{"formula": "substitutional B on the Cu site in amorphous Cu50Ta50", "case": "site-averaged", "xc": "PBEsol on r2SCAN geometries", "remark": "not checked against measurements; a learned potential made the glass; only 1 site gave a value; sites were chosen for an easy hop of the host's atom", "binding energy to a neighbouring Cu vacancy (positive if they attract) [eV]": 0.16, "barrier to hop into a neighbouring Cu vacancy [eV]": 1.00}